Compound; System; Functional; Remark; Binding energy (positive if bound) relative to interstitial F 6.0 Å into the Al0.25Ga0.75N (Fermi level at the VBM of Al0.25Ga0.75N) [eV]
nitrogen dangling bond with two Ga neighbours and one Al neighbour plus an added F atom, near the interface of Si3N4 grown on the polar faces of Al0.25Ga0.75N; 1.0 Å into the Al0.25Ga0.75N from interface 2, the N face, (000-1), of Al0.25Ga0.75N against Si3N4; r²SCAN; "one site in one model; a nearby site is lower; a lower state of another sort isn't counted; the site was built around H, so may be tight; a lower structure may be missing; the passivant doesn't stay bonded at the defect; the defect moves or rebonds away from this site; its depth differs with its charge; not checked against measurements"; 2.78